Simulation summary

Hf<sub>2</sub>ON<sub>2</sub> (space group P1), P interstitial (P<sub>i</sub>) / the study of a defect (r2SCAN, against HSE06's band edges) / defect formation energy E<sub>f</sub> (E<sub>F</sub> at midgap, most favorable chemical potentials): 2.34 eV / interstitial E<sub>f</sub> at E<sub>F</sub> = E<sub>g</sub>/2 (elemental chemical potential): 2.31 eV
InAlP<sub>2</sub> (space group P-4m2), Pd substituting for In (Pd<sub>In</sub>) / the study of a defect (r2SCAN, against HSE06's band edges) / defect formation energy E<sub>f</sub> (E<sub>F</sub> at midgap, most favorable chemical potentials): 2.21 eV
SiTeS (space group P2<sub>1</sub>/c), P substituting for S (P<sub>S</sub>) / the study of a defect (r2SCAN+rVV10, against HSE06's band edges, with one trapped carrier's self-interaction removed) / defect formation energy E<sub>f</sub> (E<sub>F</sub> at midgap, most favorable chemical potentials): 0.94 eV
CdZn<sub>3</sub>S<sub>4</sub> (space group P-43m), N interstitial (N<sub>i</sub>) / the study of a defect (r2SCAN, against HSE06's band edges) / defect formation energy E<sub>f</sub> (E<sub>F</sub> at midgap, most favorable chemical potentials): 4.43 eV / interstitial E<sub>f</sub> at E<sub>F</sub> = E<sub>g</sub>/2 (elemental chemical potential): 3.40 eV
Sr<sub>3</sub>Ga<sub>2</sub>O<sub>6</sub> (space group I4/mmm), Pd substituting for Ga (Pd<sub>Ga</sub>) / the study of a defect (r2SCAN, against HSE06's band edges) / defect formation energy E<sub>f</sub> (E<sub>F</sub> at midgap, most favorable chemical potentials): 0.81 eV
Sn(SCN)F (space group Pnma), Ag interstitial (Ag<sub>i</sub>) / the study of a defect (r2SCAN+rVV10, against HSE06's band edges) / defect formation energy E<sub>f</sub> (E<sub>F</sub> at midgap, most favorable chemical potentials): 1.28 eV / interstitial E<sub>f</sub> at E<sub>F</sub> = E<sub>g</sub>/2 (elemental chemical potential): 1.28 eV
Sb<sub>2</sub>SiTe<sub>4</sub> (space group R-3m), O interstitial (O<sub>i</sub>) / the study of a defect (r2SCAN+rVV10, against HSE06's band edges) / defect formation energy E<sub>f</sub> (E<sub>F</sub> at midgap, most favorable chemical potentials): 2.74 eV / interstitial E<sub>f</sub> at E<sub>F</sub> = E<sub>g</sub>/2 (elemental chemical potential): -1.82 eV
MgO2 (space group Pa-3), As on O's site / the study of a defect (r2SCAN, against HSE06's band edges) / defect formation energy E<sub>f</sub> (E<sub>F</sub> at midgap, most favorable chemical potentials): 7.32 eV